Simulation summary

Compound & Symmetry & Theory & Remark & Formation energy [eV/atom] & experimental value \\
\hline
tetragonal TiAgZnGa & P4mm, #99 & PET-OMAD-S (machine-learned potential) & - & -0.22 & - \\
tetragonal BaMgAlSn$_2$ & I-4m2, #119 & HSE06 & - & -0.42 & - \\
rhombohedral RbIn$_2$BiI$_6$ & R3, #146 & HSE06 & - & -0.80 & - \\
tetragonal In$_2$Te$_3$ & I4$_1$md, #109 & r²SCAN+D3(BJ)-ATM+SOC & doubtful: it includes the strain energy of another functional's geometry & -0.39 & In2Te3 (F-43m): formation enthalpy -191.7 kJ/mol, or -0.3974 eV/atom \\
hexagonal CaBe$_3$ & P6$_3$/mmc, #194 & LDA & doubtful: it includes the strain energy of another functional's geometry & 0.25 & - \\
Ge2BiNbO6 & R3 & rVV10 & - & -1.75 & - \\
monoclinic C$_2$ZnN$_2$S$_2$ & P2$_1$/c, #14 & MACE-MPA-0+D3(BJ) (machine-learned potential) & - & 0.03 & - \\
WMoPt2 & P4/mmm & SOGGA & - & -0.25 & - \\